Computed values

DFT (r2SCAN) run on P2Te3O11 in P21/c finished: formation energy = -1.62 eV per atom; vs experimental value: formation enthalpy = -2594.4 kJ/mol (298 K)
DFT (r2SCAN) run on SnCdNa2 in P63/mmc finished: formation energy = -0.28 eV per atom
DFT (r2SCAN) run on Ti2Rh2Zn in Immm finished: formation energy = -0.57 eV per atom
DFT (r2SCAN) run on Nb3Ra2CsO10 in P4/mmm finished: formation energy = -2.98 eV per atom
DFT (r2SCAN) run on CuYBaSeS2 in Cmcm finished: formation energy = -1.92 eV per atom
DFT (r2SCAN) run on Fe3Mo2Ge in R-3m finished: formation energy = -0.04 eV per atom
DFT (r2SCAN) run on Ag6Au5 in C2/m finished: formation energy = -0.02 eV per atom
r²SCAN+rVV10 run on TaZr3S8 in R-3m finished: formation energy = -1.61 eV per atom
DFT (r2SCAN) run on ScLa2Si2 in Immm finished: formation energy = -0.73 eV per atom
DFT (r2SCAN) run on Au8Pd3Mn4 in P4/mmm finished: formation energy = -0.28 eV per atom
r²SCAN+U run on CrAl2Li3O6 in C2/m finished: formation energy = -2.83 eV per atom
DFT (r2SCAN) run on Al2Th2C3 in Pnnm finished: formation energy = -0.46 eV per atom
DFT (r2SCAN) run on AlYSi in I41md finished: formation energy = -0.67 eV per atom
DFT (r2SCAN) run on Ga5Pt in I4/mcm finished: formation energy = -0.30 eV per atom
DFT (r2SCAN) run on ErDy2Rb3O6 in C2/m finished: formation energy = -2.99 eV per atom
DFT (r2SCAN) run on Al13Ag2 in P-1 finished: formation energy = 0.03 eV per atom
DFT (r2SCAN) run on Au5Pd2Li in I4/mmm finished: formation energy = -0.23 eV per atom
r²SCAN+rVV10 run on UYSr2S6 in P21/c finished: formation energy = -2.18 eV per atom
r²SCAN+U run on huntite-type YFe3(BO3)4 in R32 finished: formation energy = -2.50 eV per atom
r²SCAN+rVV10 run on Pt2BrCl in R3m finished: formation energy = -0.35 eV per atom
DFT (r2SCAN) run on Al3Ag4 in Immm finished: formation energy = -0.04 eV per atom
r²SCAN+rVV10 run on Zn2(O2)F4 in C2/m finished: formation energy = -1.91 eV per atom
DFT (r2SCAN) run on ZnNi4La in Cmmm finished: formation energy = -0.30 eV per atom
DFT (r2SCAN) run on CdPdNpO6 in P-31c finished: formation energy = -1.77 eV per atom
r²SCAN+U+rVV10 run on Fe2K3Cl9 in P-3m1 finished: formation energy = -1.59 eV per atom
DFT (r2SCAN) run on La2Ni7Al12 in P-6 finished: formation energy = -0.58 eV per atom
DFT (r2SCAN) run on In2Pt2Sr in I4/mmm finished: formation energy = -0.80 eV per atom
DFT (r2SCAN) run on GaNiLu in Pnma finished: formation energy = -0.67 eV per atom
r²SCAN+rVV10 run on MgPu2Cl6 in C2/m finished: formation energy = -2.20 eV per atom
DFT (r2SCAN) run on BaO2 in Cmce finished: formation energy = -2.01 eV per atom; vs experimental value: BaO2 (I4/mmm): formation enthalpy = -629.7 kJ/mol (298 K)
DFT (r2SCAN) run on Ba2Ni9B6 in R-3c finished: formation energy = -0.32 eV per atom
r²SCAN+rVV10 run on NbLi2CsS4 in I-42m finished: formation energy = -1.34 eV per atom